According to r²SCAN+rVV10 on rescaled r²SCAN geometries, C migration by the interstitial mechanism in Mo3Al (Pm-3n) (remark: not checked against measurements) has an E$_{m}$ (3D diffusion, without ZPE) of 0.64 eV and a 3D diffusion barrier with r2SCAN zero-point correction of 0.60 eV.

At the PBEsol on rescaled r²SCAN geometries level, He migration by the interstitial mechanism in TiAl3 (I4/mmm) (remark: not checked against measurements) shows an E$_{m}$ (3D diffusion, without ZPE) of 0.89 eV and a 3D diffusion barrier with r2SCAN zero-point correction of 0.83 eV.

According to RPBE, F hopping between interstitial positions in hexagonal cobalt (Co) (P6$_{3}$/mmc) (ferromagnetically ordered) (remark: not checked against measurements) has an E$_{m}$ (3D diffusion, without ZPE) of 0.43 eV and a ZPE-corrected migration barrier for 3D diffusion of 0.42 eV.

According to DFT-r2SCAN, O hopping between interstitial positions in cubic zirconium carbide (ZrC) (Fm$\bar{3}$m) (host C pushed off its site and replaced by O in the relaxed initial state) (remark: not checked against measurements; reaching this path from the most stable site may cost more) has an E$_{m}$ (3D diffusion, without ZPE) of 2.30 eV and a ZPE-corrected migration barrier for 3D diffusion of 2.33 eV.

According to r²SCAN+rVV10 on rescaled r²SCAN geometries, Br hopping between interstitial positions in hexagonal pentatitanium trisilicide (Ti$_{5}$Si$_{3}$) (P6$_{3}$/mcm) (remark: not checked against measurements) has an E$_{m}$ (3D diffusion, without ZPE) of 6.79 eV and a 3D diffusion barrier with r2SCAN zero-point correction of 6.78 eV.

At the PBEsol on rescaled r²SCAN geometries level, F hopping between interstitial positions in trigonal divanadium nitride (V$_{2}$N) (P$\bar{3}$1m) (remark: not checked against measurements; reaching this path from the most stable site may cost more) shows an E$_{m}$ (3D diffusion, without ZPE) of 1.97 eV and a 3D diffusion barrier with r2SCAN zero-point correction of 2.00 eV.

At the PBEsol on rescaled r²SCAN geometries level, S hopping between interstitial positions in hexagonal tantalum disilicide (TaSi$_{2}$) (P6$_{2}$22) (host Si pushed off its site and replaced by S in the relaxed initial state) (remark: not checked against measurements; reaching this path from the most stable site may cost more) shows an E$_{m}$ (3D diffusion, without ZPE) of 0.74 eV and a 3D diffusion barrier with r2SCAN zero-point correction of 0.74 eV.

At the r²SCAN+rVV10 on rescaled r²SCAN geometries level, Cl migration by the interstitial mechanism in MoN (Pnma) (at rest Cl takes a site of N and pushes that atom out) (remark: not checked against measurements; the small cell strains the interstitial, raising its energy; the small cell strains the saddle, raising its energy; an unconverged hop may be higher; a lower path may have been missed) shows an E$_{m}$ (3D diffusion, without ZPE) of 5.16 eV and a 3D diffusion barrier with r2SCAN zero-point correction of 5.14 eV.

According to r²SCAN+rVV10 on rescaled r²SCAN geometries, O hopping between interstitial positions in hexagonal niobium nitride (NbN) (P$\bar{6}$m2) (remark: not checked against measurements; a lower path may have been missed) has an E$_{m}$ (3D diffusion, without ZPE) of 4.15 eV and a 3D diffusion barrier with r2SCAN zero-point correction of 4.09 eV.

According to DFT-r2SCAN, S hopping between interstitial positions in cubic rhodium aluminide (RhAl) (Pm$\bar{3}$m) (remark: not checked against measurements; the small cell strains the interstitial, raising its energy; the small cell strains the saddle, raising its energy) has an E$_{m}$ (3D diffusion, without ZPE) of 0.60 eV and a ZPE-corrected migration barrier for 3D diffusion of 0.58 eV.

According to r²SCAN on rescaled RPBE geometries, I migration by the interstitial mechanism in Ni (Fm-3m) (ferromagnetic, at rest I takes a site of Ni and pushes that atom out) (remark: not checked against measurements; the lowest interstitial has a host atom off its site, which may take a high barrier to reach; in the undisturbed crystal it would dissolve less, bind to vacancies more strongly and perhaps move faster; the small cell strains the interstitial, raising its energy; the small cell strains the saddle, raising its energy; this functional tends to overestimate metals' moments) has an E$_{m}$ (3D diffusion, without ZPE) of 0.92 eV and a ZPE-corrected 3D migration barrier (ZPE from RPBE) of 0.92 eV.

According to DFT-r2SCAN, Br hopping between interstitial positions in hexagonal vanadium disilicide (VSi$_{2}$) (P6$_{2}$22) (host Si pushed off its site and replaced by Br in the relaxed initial state) (remark: not checked against measurements; the lowest interstitial has a host atom off its site, which may take a high barrier to reach; in the undisturbed crystal it would dissolve less, bind to vacancies much more strongly and perhaps move faster; the small cell strains the saddle, raising its energy) has an E$_{m}$ (3D diffusion, without ZPE) of 1.86 eV and a ZPE-corrected migration barrier for 3D diffusion of 1.86 eV.